DFT results

Within HSE06 hybrid DFT, Cs2BaCd2S4 (space group C2/m) is found to have a volume of 32.8 Å³ per atom. Within r2SCAN meta-GGA, CrFeIr2 (space group Pmmm) ((001) plane strained biaxially by +2%) (remark: doubtful) is found to have a volume of 14.0 Å³ per atom. NbS2 (space group R-3m) (+1.5% uniaxial strain along [1-100]) was studied in rVV10, where its volume equals 20.6 Å³ per atom. CaMg2AgSi (space group I4mm) was studied in GGA-PBEsol, where its volume equals 21.8 Å³ per atom. Within HSE06 hybrid DFT, TiGa7 (space group Fm-3m) ((001) plane strained biaxially by -0.5%) is found to have a volume of 16.8 Å³ per atom. CaRh2Sn7 (space group I4/mmm) was studied in r2SCAN meta-GGA, where its volume equals 23.3 Å³ per atom. Within r2SCAN meta-GGA, LaScAg2Cd2As4 (space group P3m1) is found to have a volume of 22.7 Å³ per atom. HfPtGe (space group Pnma) was studied in MACE-MPA-0 (machine-learned potential), where its volume equals 17.0 Å³ per atom.